Calculated properties

Q: What does r2SCAN+rVV10//rev-vdW-DF2 give for the loss of one O atom from adsorbed RuO4 to the Ru(0001) surface, leaving RuO3* and O*, at a CO precoverage of 7.9 per nm² (1.02 nm² cell) (remark: the same calculation in rev-vdW-DF2 missed its lab check on clean surfaces' barriers; a bond is so stretched that an adsorbate may be little more than its pieces; an adsorbed state may be short-lived; it may split as it lands; a ligand has nearly left the adsorbed molecule; the top lies below the separated reactants or products)?
A: The forward barrier Ea,fwd, referenced to the adsorbed reactant is -0.02 eV.

Q: What does r2SCAN+rVV10//rev-vdW-DF2 give for the reaction C2H5* → C2H4* + H* on Mo(110) (remark: the same calculation in rev-vdW-DF2 missed its lab check)?
A: The forward barrier Ea,fwd, referenced to the adsorbed reactant is 0.33 eV.